Sr₂Zn₃Al₅ in P4̄m2, neutral zinc on the aluminum site (site 2 of 4), 30-atom cell, from the pure elements by r²SCAN => defect formation energy 0.05 eV
FeNb₂O₆ in C2/m, (010) facet, 3.7 Å film by HSEsol => theoretical band gap 2.39 eV; vs experiment: bulk FeNb2O6 (columbite, Pbcn): optical gap = 2.08 eV (Fe2+ to Nb5+ charge-transfer transition)
Cu2CdGeSeTe3 in Cm, (010) surface, 4.3 Å film by HSE06 => electron affinity 3.84 eV
Pd₇AgSe₂ in I4/mmm, neutral palladium vacancy (11-fold site), 30-atom cell by r2SCAN+D3(BJ)-ATM => density of states within about 0.4 eV of the Fermi level 0.629 states/eV per atom
NbRh in Pmma, In substituting for Rh (site 1 of 2), 1 in 12 by rVV10 (remark: doubtful: it includes the strain energy of another functional's geometry) => substitution energy 1.35 eV
La₂Pt₂In in P4/mbm, gallium incorporated on the indium sublattice, 1 in 6 by r2SCAN-L => density of states within about 0.4 eV of the Fermi level 0.642 states/eV per atom
LiNbO3-type MgTiO₃, hydrogen incorporated on the oxygen sublattice, 1 in 24 by SCAN+rVV10 => theoretical widest gap near the Fermi level 3.273 eV, theoretical gap between filled and empty levels 0.436 eV; vs experiment: undoped MgTiO3 (geikielite, R-3): band gap = 3.7 eV
Zr3GeO8 in I-42m, Cr substituting for Ge, 1 in 4 by r2SCAN+rVV10 => net spin moment of the cell 2 μB, largest spin moment on one atom 1.655 μB
NbVO5 in P21/m by HSE06 => theoretical band gap 3.53 eV
LaZnPS in R3̄m, (112̄0) facet, 4.3 Å film by HSE06 => theoretical band gap 2.48 eV
La3Cu in Pnma, (100) surface, 7.0 Å film by GGA-PBEsol => work function 3.00 eV
RhPtPd2Ga2, (110) film, about 7 Å thick (on the ordered crystal's own axes), with In for the outermost Ga by HSE06 => theoretical band gap 0.00 eV
Zr₃MoRu₂Si₃ in Amm2 by GGA-PBEsol => energy of formation -0.92 eV/atom
NbRuAu in Cmcm, neutral gold on the niobium site, 36-atom cell, from the pure elements by GGA-PBEsol => defect formation energy 0.90 eV
Ti₃NbN₄ in Pm3̄m by r2SCAN+D3(BJ) => density of states within about 0.4 eV of the Fermi level 0.430 states/eV per atom
BaLaAl₂Ge₂ in P3̄m1, (112̄0) facet, 8.6 Å film by GGA-PBEsol => theoretical band gap 0.00 eV